| formula | symmetry | method | remark | calculated bandgap energy [eV] | expt. |
|---|---|---|---|---|---|
| Pm2Zr2O7 | P21 | hybrid DFT (HSE06) | 4f levels left out | 5.51 | - |
| IrPd₁₁Au₄Sn₁₃Sb₃ | P3m1 | DFT (LDA) | - | 0.00 | - |
| Tl₄GeS₃ | P2₁/m | hybrid DFT (HSE06) | - | 0.94 | - |
| sodium trititanate | P2₁/m | DD-r2SCANH | - | 5.89 | optical gap = 3.7 eV (pristine, undoped, UV-vis diffuse reflectance) |